Crystal, Space group, System, Theory, Distance from sulfur to the furthest atom in its first coordination sphere [angstrom], ⟨ε⊥⟩ [%]
tin monosulfide, "Pnma, no. 62", under uniaxial strain of +1.2% in the [001] direction, GGA-PBEsol, 2.666, -0.352
Bi2S6SbSc, "P1, no. 1", under uniaxial strain of -1.2% in the [001] direction, r²SCAN, 3.240, 0.366